{"compound": "Hf6Ge", "space_group": "P63/m", "method": "DFT (r2SCAN)", "net moment [μB per atom]": 0.00}
{"compound": "Be3AlCrVO8", "space_group": "P21/m", "method": "r2SCAN+U", "bulk modulus [GPa]": 221}
{"compound": "Ge2S4F", "space_group": "C2221", "method": "r2SCAN+rVV10", "volume [Å³ per atom]": 22.1}
{"compound": "Ca2Ge", "space_group": "Fm-3m", "method": "DFT (r2SCAN)", "energy of formation [eV per atom]": -0.72}
{"compound": "CaCeEuYBi2Au2O12", "space_group": "P1", "method": "DFT (r2SCAN)", "remark": "the magnetic order is undecided", "net moment [μB per atom]": 0.30}
{"compound": "ZnTiN2", "space_group": "P3m1", "method": "DFT (r2SCAN)", "net moment [μB per atom]": 0.00}
{"compound": "CuCdO2", "space_group": "C2/m", "method": "r2SCAN+U", "density [g/cm³]": 7.26, "energy above competing phases [meV/atom]": 51}
{"compound": "Cu2Au6Al", "space_group": "P42/mnm", "method": "hybrid DFT (HSE06)", "calculated band gap [eV]": 0.00}
{"compound": "Li2MgFeO4", "space_group": "P2/c", "method": "r2SCAN+U", "energy of formation [eV per atom]": -2.14}
{"compound": "AgAl2O4", "space_group": "Pnnm", "method": "DFT (r2SCAN)", "energy of formation [eV per atom]": -2.23}
{"compound": "SrLuMgZr2N5", "space_group": "R3m", "method": "DFT (r2SCAN)", "density [g/cm³]": 6.85, "energy above competing phases [meV/atom]": 36, "cohesive energy [eV/atom]": 5.96}
{"compound": "Nb2MoTe4", "space_group": "P1", "method": "r2SCAN+rVV10", "energy of formation [eV per atom]": -0.41}